Computed values

[PBE0] VSc2O5 in I-4, #82, Sb incorporated on the vanadium sublattice (Sb_V) (4-fold site), on 1 of 5 sublattice sites: calculated occupied-unoccupied gap = 1.054 eV, net magnetic moment of the simulation cell (spin only) = 5 μ_B, highest spin moment of any atom = 1.022 μ_B
[HSE] scheelite calcium tungstate, Fe incorporated on the W sublattice (Fe_W), doped with 25% iron: calculated occupied-unoccupied gap = 3.486 eV, net magnetic moment of the simulation cell (spin only) = 2 μ_B, highest spin moment of any atom = 1.521 μ_B
[HSE06+D3(BJ)] Sn3ZrSSe7 in P1, #1, Te incorporated on the Se sublattice (Te_Se) (site 1 of 7), on 1 of 14 sublattice sites: calculated occupied-unoccupied gap = 0.000 eV
[AM05] Ga6InAs5Sb2 in Imm2, #44: calculated occupied-unoccupied gap = 0.036 eV